Calculated properties

| formula | space group | method | result |
|---|---|---|---|
| Sc2TiRh5B2 (scandium titanium rhodium boride) | #127 | r2SCAN meta-GGA | Sc 3d electron count per atom (filled states) 1.7; normalized first moment of the occupied Sc 3d projected density of states about E_F -2.95 eV; Ti 3d electron count per atom (filled states) 2.7; normalized first moment of the occupied Ti 3d projected density of states about E_F -2.77 eV; Rh 4d electron count per atom (filled states) 8.2; normalized first moment of the occupied Rh 4d projected density of states about E_F -3.49 eV |
| LaMgCo2Ge2 (lanthanum magnesium cobalt germanide) | #99 | r2SCAN meta-GGA | Ge 4s electron count per atom (filled states) 1.4; normalized first moment of the occupied Ge 4s projected density of states about E_F -9.08 eV; Ge 4p electron count per atom (filled states) 3.3; normalized first moment of the occupied Ge 4p projected density of states about E_F -3.21 eV |
| SrPdZnGe2 (strontium palladium zinc germanide) | #119 | r2SCAN meta-GGA | Ge 4p electron count per atom (filled states) 3.4; normalized first moment of the occupied Ge 4p projected density of states about E_F -2.86 eV |
| BaPdGe (barium palladium germanide) | #198 | r2SCAN meta-GGA | Ge 4p electron count per atom (filled states) 3.3; normalized first moment of the occupied Ge 4p projected density of states about E_F -2.22 eV |
| intermetallic Zr2PdGa | #123 | r2SCAN meta-GGA | Ga 4p electron count per atom (filled states) 2.4; normalized first moment of the occupied Ga 4p projected density of states about E_F -2.60 eV |
| intermetallic YMnZn11 | #12 | r2SCAN meta-GGA | Y 4d electron count per atom (filled states) 3.0; normalized first moment of the occupied Y 4d projected density of states about E_F -2.16 eV; Mn 3d electron count per atom (filled states) 5.8; normalized first moment of the occupied Mn 3d projected density of states about E_F -3.10 eV; Zn 3d electron count per atom (filled states) 10; normalized first moment of the occupied Zn 3d projected density of states about E_F -7.74 eV |
| intermetallic MgVZn6 | #123 | r2SCAN meta-GGA | V 3d electron count per atom (filled states) 4.3; normalized first moment of the occupied V 3d projected density of states about E_F -1.38 eV; Zn 3d electron count per atom (filled states) 10; normalized first moment of the occupied Zn 3d projected density of states about E_F -7.59 eV |
| C11H12F3NO2 | #4 | r2SCAN+rVV10 | C 2p electron count per atom (filled states) 2.7; band center ε_2p − E_VBM of occupied C states -4.75 eV; H 1s electron count per atom (filled states) 0.7; band center ε_1s − E_VBM of occupied H states -5.47 eV; O 2p electron count per atom (filled states) 4.7; band center ε_2p − E_VBM of occupied O states -3.64 eV |
| intermetallic Sr2MgNi2 | #71 | r2SCAN meta-GGA | Ni 3d electron count per atom (filled states) 9.1; normalized first moment of the occupied Ni 3d projected density of states about E_F -1.40 eV |
| Ca8Sb5As | #82 | r2SCAN+rVV10 | As 4p electron count per atom (filled states) 4.9; normalized first moment of the occupied As 4p projected density of states about E_F -1.30 eV |
| RbHgPd2F8 | P-1 | r2SCAN meta-GGA | Rb 4p electron count per atom (filled states) 6.0; band center ε_4p − E_VBM of occupied Rb states -8.31 eV; Hg 5d electron count per atom (filled states) 9.9; band center ε_5d − E_VBM of occupied Hg states -5.17 eV; Pd 4d electron count per atom (filled states) 8.1; band center ε_4d − E_VBM of occupied Pd states -2.06 eV |
| intermetallic TiVMn | #38 | r2SCAN meta-GGA | Ti 3d electron count per atom (filled states) 2.9; normalized first moment of the occupied Ti 3d projected density of states about E_F -1.39 eV; V 3d electron count per atom (filled states) 4.0; normalized first moment of the occupied V 3d projected density of states about E_F -1.56 eV; Mn 3d electron count per atom (filled states) 5.9; normalized first moment of the occupied Mn 3d projected density of states about E_F -2.09 eV |
| C8H12FeK2N12 | #148 | r2SCAN+rVV10 | N 2p electron count per atom (filled states) 3.9; band center ε_2p − E_VBM of occupied N states -4.50 eV; H 1s electron count per atom (filled states) 0.5; band center ε_1s − E_VBM of occupied H states -8.48 eV |
| LaNiPdSnAs | P4/nmm | r2SCAN meta-GGA | Pd 4d electron count per atom (filled states) 9.3; normalized first moment of the occupied Pd 4d projected density of states about E_F -3.10 eV; Sn 5s electron count per atom (filled states) 1.4; normalized first moment of the occupied Sn 5s projected density of states about E_F -7.69 eV; Sn 5p electron count per atom (filled states) 2.8; normalized first moment of the occupied Sn 5p projected density of states about E_F -2.63 eV |
| RbPmMgBr6 (rubidium promethium magnesium bromide) | #163 | r2SCAN+rVV10 | Rb 4p electron count per atom (filled states) 6.0; band center ε_4p − E_VBM of occupied Rb states -8.71 eV; Pm 5d electron count per atom (filled states) 1.7; Br 4p electron count per atom (filled states) 5.6; band center ε_4p − E_VBM of occupied Br states -0.97 eV |
| Hf3ZrZn2 | P4/mmm | r2SCAN meta-GGA | Hf 5d electron count per atom (filled states) 3.3; normalized first moment of the occupied Hf 5d projected density of states about E_F -1.79 eV; Zr 4d electron count per atom (filled states) 3.2; normalized first moment of the occupied Zr 4d projected density of states about E_F -1.49 eV; Zn 3d electron count per atom (filled states) 9.9; normalized first moment of the occupied Zn 3d projected density of states about E_F -7.41 eV |
| Ba2O(OH)2 | C2/m | r2SCAN meta-GGA | Ba 5p electron count per atom (filled states) 5.9; band center ε_5p − E_VBM of occupied Ba states -10.97 eV; O 2p electron count per atom (filled states) 5.3; band center ε_2p − E_VBM of occupied O states -1.80 eV; H 1s electron count per atom (filled states) 0.3; band center ε_1s − E_VBM of occupied H states -5.22 eV |
| C14H17N3O4S | #2 | r2SCAN+rVV10 | N 2p electron count per atom (filled states) 3.6; band center ε_2p − E_VBM of occupied N states -5.92 eV; S 3p electron count per atom (filled states) 4.5; band center ε_3p − E_VBM of occupied S states -1.81 eV |
| TiNb3V | P21/m | r2SCAN meta-GGA | Ti 3d electron count per atom (filled states) 2.8; normalized first moment of the occupied Ti 3d projected density of states about E_F -1.34 eV; Nb 4d electron count per atom (filled states) 4.4; normalized first moment of the occupied Nb 4d projected density of states about E_F -1.69 eV; V 3d electron count per atom (filled states) 3.8; normalized first moment of the occupied V 3d projected density of states about E_F -1.33 eV |
| Ca2Mg5P3N2 | #139 | r2SCAN meta-GGA | P 3p electron count per atom (filled states) 4.9; normalized first moment of the occupied P 3p projected density of states about E_F -1.38 eV; N 2p electron count per atom (filled states) 5.0; normalized first moment of the occupied N 2p projected density of states about E_F -2.23 eV |
| Sr2BiSnO6 | P21/c | r2SCAN meta-GGA | Bi 6s electron count per atom (filled states) 1.4; normalized first moment of the occupied Bi 6s projected density of states about E_F -9.17 eV; Bi 6p electron count per atom (filled states) 1.2; normalized first moment of the occupied Bi 6p projected density of states about E_F -5.19 eV; Sn 5s electron count per atom (filled states) 0.7; normalized first moment of the occupied Sn 5s projected density of states about E_F -7.37 eV |
| intermetallic Pd4Au3Ga2 | #12 | r2SCAN meta-GGA | Pd 4d electron count per atom (filled states) 9.4; normalized first moment of the occupied Pd 4d projected density of states about E_F -2.85 eV; Au 5d electron count per atom (filled states) 9.7; normalized first moment of the occupied Au 5d projected density of states about E_F -4.46 eV; Ga 4s electron count per atom (filled states) 1.2; normalized first moment of the occupied Ga 4s projected density of states about E_F -6.89 eV |
| intermetallic YMg3Zn8 | #160 | r2SCAN meta-GGA | Y 4d electron count per atom (filled states) 3.1; normalized first moment of the occupied Y 4d projected density of states about E_F -2.21 eV; Zn 3d electron count per atom (filled states) 10; normalized first moment of the occupied Zn 3d projected density of states about E_F -7.82 eV |
| intermetallic Zr3PdZn8 | #160 | r2SCAN meta-GGA | Zr 4d electron count per atom (filled states) 3.6; normalized first moment of the occupied Zr 4d projected density of states about E_F -1.84 eV; Pd 4d electron count per atom (filled states) 9.4; normalized first moment of the occupied Pd 4d projected density of states about E_F -3.35 eV; Zn 3d electron count per atom (filled states) 9.9; normalized first moment of the occupied Zn 3d projected density of states about E_F -7.63 eV |